Simulation summary

WMo3S4Se4 in P3m1, #156, under biaxial strain of +1.2% in the (0001) plane by PET-OMat-S+D3(BJ) (machine-learned potential) => atomic volume 19.0 A^3/atom